Compound & Space group & Functional & Result \\
\hline
cubic Lu6Cu23 & Fm-3m & r²SCAN & interband ε2 (3 eV) 8.3; interband ε2 (5 eV) 4.9 \\
tetragonal Pd7Bi2 & P4_2/mnm & r²SCAN & interband ε2 (0.5 eV) 107; interband ε2 (0.75 eV) 68; interband ε2 (1 eV) 42; interband ε2 (1.25 eV) 33; interband ε2 (1.5 eV) 28; interband ε2 (2 eV) 20 \\
rhombohedral Cu6Au & R-3m & r²SCAN & interband ε2 (3 eV) 5.8; interband ε2 (5 eV) 5.9 \\
KHg2 & Imma & r²SCAN & interband ε2 (3 eV) 13; interband ε2 (5 eV) 2.8 \\
LaRhPdGa2 & I-4m2 & r²SCAN & interband ε2 (3 eV) 8.8; interband ε2 (5 eV) 8.3 \\
orthorhombic TaFeP & Pnma & r²SCAN & interband ε2 (3 eV) 19; interband ε2 (5 eV) 11 \\
Eu5V3O7S6 & Pmmn & r²SCAN & interband ε2 (0.5 eV) 8.7; interband ε2 (0.75 eV) 4.2; interband ε2 (1 eV) 1.8; interband ε2 (1.25 eV) 1.8; interband ε2 (1.5 eV) 2.1; interband ε2 (2 eV) 3.2 \\
CaMoB4 & P6/mmm & r²SCAN & interband ε2 (3 eV) 16; interband ε2 (5 eV) 8.2 \\